Calculated properties

- orthorhombic Sr2ScGaO5, point defect Zr_Sc, in the growth that favours it most: r²SCAN with HSE06 band edges (remark: further charges may be stable) defect formation enthalpy with the Fermi energy at midgap -0.63 eV
- AgNiF3 (Cmcm), (001) surface, ending in half a plane of AgF over F: r²SCAN+U sphere-integrated magnetic moment of the topmost nickel atoms 1.71 μB
- Zr4CN3 (Pm-3m): DFT-r2SCAN Zr–C nearest-neighbor distance 2.31 Å, Zr–N nearest-neighbor distance 2.31 Å
- Ba2(BO3)Br (P-3m1), point defect O_Br, in the growth that favours it most: r²SCAN with HSE06 band edges formation energy at the VBM for charge state 0 1.47 eV, formation energy at the VBM for charge state -1 2.85 eV